{"compound": "Th2Zn17", "space_group": "R-3m", "method": "DFT (r2SCAN)", "shear modulus [GPa]": 67, "Young's modulus [GPa]": 166}
{"compound": "Cu2As2O7", "space_group": "C2/c", "lab value": "Cu2As2O7 (monoclinic): density 4.67 g/cm³", "method": "DFT (r2SCAN)", "density [g/cm³]": 4.67, "energy above competing phases [meV/atom]": 2, "cohesive energy [eV/atom]": 4.15}